With GGA-PBEsol, we obtain for NiPtO2(11-20) [No. 166] (4.3 Å thin film) (remark: not the ground state) a net magnetic moment of 0.2 μB per atom.